AlSn2MgSr (#119) was studied in DFT (PBEsol) (remark: without LO-TO splitting), where its top zone-centre optical mode equals 241 1/cm.